DFT results

Compound, Case, Theory, Remark, Binding energy of the reactant to the surface (negative if bound) [eV], E_rxn (product minus isolated reactants) [eV]
F/Si(100)-(2×1) with F-Si-Si-F dimers, "etch step F2(g) → F (on a further Si and a further Si) + F (on a further Si), with the surface's Si-Si parted (the first reaction of F2 near the Sn-Si back bond of (*Si)SnF3; once the site has reacted with 2 F2; Sn in place of the reacting Si atom), 1.18 nm² cell", r²SCAN+rVV10, not checked against measurements, -0.17, -5.85